an extra H atom in amorphous Ta36Si14N50, in one cell, at the highest saddle of the easiest endless path, with nearby atoms Si 1.56, Ta 1.81, Ta 1.84 Å away, without zero-point energy; RPBE on rescaled r2SCAN geometries (remark: not checked against measurements; for H in metallic glasses such barriers are mostly above the measured ones; a learned potential made the glass); permeation activation energy E_P per atom with respect to H₂ gas 1.55 eV; diffusion energy barrier 2.12 eV
one additional O atom incorporated in an amorphous W₂C matrix, in one cell, at the highest saddle of the easiest endless path, with nearby atoms W 1.91, W 1.93, W 1.96 Å away, without zero-point energy; RPBE on rescaled r2SCAN geometries (remark: not checked against measurements; for H in metallic glasses such barriers are mostly above the measured ones; a learned potential made the glass); overall activation barrier per atom for permeation from triplet O₂ in the gas phase 1.04 eV; diffusion energy barrier 2.81 eV
one additional O atom incorporated in an amorphous Ir₄₅Ta₅₅ matrix, in one cell, at the highest saddle of the easiest endless path, with nearby atoms Ta 1.98, Ir 2.00, Ta 2.07, Ta 2.41 Å away, without zero-point energy; r²SCAN (remark: not checked against measurements; for H in metallic glasses such barriers are mostly above the measured ones; a learned potential made the glass); overall activation barrier per atom for permeation from triplet O₂ in the gas phase -1.58 eV; diffusion energy barrier 1.88 eV
an extra N atom in amorphous Ti42Si8N50, in one cell, at the highest saddle of the easiest endless path, with nearby atoms Ti 1.94, Si 2.01, Ti 2.06 Å away, without zero-point energy; r²SCAN (remark: not checked against measurements; exchange with the host's own atoms wasn't searched, and may be easier; for H in metallic glasses such barriers are mostly above the measured ones; a learned potential made the glass); permeation activation energy E_P per atom with respect to N₂ gas 0.32 eV; diffusion energy barrier 2.78 eV
an extra F atom in amorphous WSi2, in one cell, at the highest saddle of the easiest endless path, with nearby atoms Si 1.69, Si 2.31, Si 2.60 Å away, without zero-point energy; r²SCAN (remark: not checked against measurements; for H in metallic glasses such barriers are mostly above the measured ones; a learned potential made the glass); permeation activation energy E_P per atom with respect to F₂ gas -0.56 eV; diffusion energy barrier 2.24 eV
one additional N atom incorporated in an amorphous Ta₄N₅ matrix, in one cell, at the highest saddle of the easiest endless path, with nearby atoms Ta 1.87, Ta 1.93, Ta 2.06 Å away, without zero-point energy; r²SCAN (remark: not checked against measurements; an unconverged hop may be higher; exchange with the host's own atoms wasn't searched, and may be easier; for H in metallic glasses such barriers are mostly above the measured ones; a learned potential made the glass); permeation activation energy E_P per atom with respect to N₂ gas 1.99 eV
one additional N atom incorporated in an amorphous Ti₃₇Al₂₇C₃₆ matrix, in one cell, at the highest saddle of the easiest endless path, with nearby atoms Al 1.81, Al 1.85, Al 1.93, Ti 2.41 Å away, without zero-point energy; r²SCAN (remark: not checked against measurements; for H in metallic glasses such barriers are mostly above the measured ones; a learned potential made the glass); permeation activation energy E_P per atom with respect to N₂ gas -0.49 eV; diffusion energy barrier 1.28 eV
one additional N atom incorporated in an amorphous TaN matrix, mean over cells, without zero-point energy; r²SCAN (remark: not checked against measurements; exchange with the host's own atoms wasn't searched, and may be easier; for H in metallic glasses such barriers are mostly above the measured ones; a learned potential made the glass); permeation activation energy E_P per atom with respect to N₂ gas 1.25 eV
an extra H atom in amorphous Ta2N, mean over cells, without zero-point energy; r²SCAN (remark: not checked against measurements; for H in metallic glasses such barriers are mostly above the measured ones; a learned potential made the glass); permeation activation energy E_P per atom with respect to H₂ gas 0.26 eV; diffusion energy barrier 0.88 eV
an extra N atom in amorphous WSi2, mean over cells, without zero-point energy; PBEsol on rescaled r2SCAN geometries (remark: not checked against measurements; for H in metallic glasses such barriers are mostly above the measured ones; a learned potential made the glass); permeation activation energy E_P per atom with respect to N₂ gas 1.04 eV; diffusion energy barrier 1.93 eV
an extra H atom in amorphous TiSi, in one cell, at the highest saddle of the easiest endless path, with nearby atoms Si 1.72, Ti 1.78, Ti 1.80 Å away, without zero-point energy; PBEsol on rescaled r2SCAN geometries (remark: not checked against measurements; for H in metallic glasses such barriers are mostly above the measured ones; a learned potential made the glass); permeation activation energy E_P per atom with respect to H₂ gas 0.51 eV; diffusion energy barrier 1.19 eV
one additional F atom incorporated in an amorphous Ta₄N₅ matrix, mean over cells, without zero-point energy; RPBE on rescaled r2SCAN geometries (remark: not checked against measurements; an unconverged hop may be higher; for H in metallic glasses such barriers are mostly above the measured ones; a learned potential made the glass); permeation activation energy E_P per atom with respect to F₂ gas -0.83 eV
one additional F atom incorporated in an amorphous MoN matrix, mean over cells, without zero-point energy; RPBE on rescaled r2SCAN geometries (remark: not checked against measurements; for H in metallic glasses such barriers are mostly above the measured ones; a learned potential made the glass); permeation activation energy E_P per atom with respect to F₂ gas -0.05 eV
one additional O atom incorporated in an amorphous Ta₄N₅ matrix, mean over cells, without zero-point energy; RPBE on rescaled r2SCAN geometries (remark: not checked against measurements; a lower path may have been missed; for H in metallic glasses such barriers are mostly above the measured ones; a learned potential made the glass); overall activation barrier per atom for permeation from triplet O₂ in the gas phase -0.62 eV
one additional Cl atom incorporated in an amorphous Ru₅₀Ta₅₀ matrix, in one cell, at the highest saddle of the easiest endless path, with nearby atoms Ta 2.32, Ta 2.33, Ru 2.48, Ta 2.48, Ru 2.59, Ta 2.71 Å away, without zero-point energy; PBEsol on rescaled r2SCAN geometries (remark: not checked against measurements; for H in metallic glasses such barriers are mostly above the measured ones; a learned potential made the glass); permeation activation energy E_P per atom with respect to Cl₂ gas 2.70 eV; diffusion energy barrier 2.08 eV
an extra H atom in amorphous Ti35Si22N43, in one cell, at the highest saddle of the easiest endless path, with nearby atoms Si 1.63, Si 1.82, N 2.33 Å away, without zero-point energy; RPBE on rescaled r2SCAN geometries (remark: not checked against measurements; for H in metallic glasses such barriers are mostly above the measured ones; a learned potential made the glass); permeation activation energy E_P per atom with respect to H₂ gas 1.30 eV; diffusion energy barrier 1.45 eV